DFT results

Q: What does HSE give for a neutral ruthenium-on-scandium antisite (site 3 of 3) in Ru6TiSc5 (Cmmm, no. 65) (36-atom cell)?
A: The DOS near EF (about ±0.4 eV) is 0.439 states/eV per atom.

Q: What does LDA give for BZrN2Cl (I-4m2, no. 119)?
A: The average electron effective mass is 1.23 m0.

Q: What does optPBE-vdW give for a (001)-oriented slab of RuCaO3 (about 8 Å thick) (remark: doubtful)?
A: The net spin moment is 0.2 μ_B/atom.

Task: estimate the r²SCAN+rVV10 result for rhenium substituting for selenium in beta-InSe (25% Re).
Answer: lattice parameter along the a axis 3.907 Å, lattice parameter c 16.03 Å, mean dopant-site bond length (CN = 3) 2.433 Å and per-atom volume change ΔV/V0 -10.43 %

Task: estimate the LDA result for IrV3Zr2 (R-3m, no. 166) (remark: doubtful: the average over energy may be far from the value at the Fermi level itself, and can even change the other way).
Answer: DOS near EF (about ±0.4 eV) 0.915 states/eV per atom

Q: What does GGA-PBEsol give for hexagonal TbH3O3 (0001) (8.8 Å film)?
A: The workfunction is 2.7 eV.

Task: estimate the MACE-MPA-0 (machine-learned potential) result for CoGa2 (Fddd) (remark: without LO-TO splitting).
Answer: highest-frequency Γ mode without LO–TO splitting 275 1/cm

Q: What does optB86b-vdW give for ZnCuHfMg (F-43m, no. 216) (remark: doubtful)?
A: The DOS near EF (about ±0.4 eV) is 0.376 states/eV per atom.

Task: estimate the HSE result for CsRbZn2P2 (P-3m1).
Answer: theoretical width of the largest electronic gap close to EF 1.256 eV and theoretical HOMO-LUMO energy gap ΔEHL 1.256 eV

Q: What does OFR2 give for SnRbCl3 (0 0 1) (P2_1/m, no. 11) (7.8 Å film)?
A: The theoretical energy band gap is 4.0 eV.

Q: What does r²SCAN give for GaAlNAs (Pmn21)?
A: The theoretical energy band gap is 0.0 eV.

Task: estimate the BLYP result for CaCsSbCl6 (11-20) (P312, no. 149) (10.5 Å film) (remark: doubtful: it includes the strain energy of another functional's geometry).
Answer: γ_surf 0.1 J/m2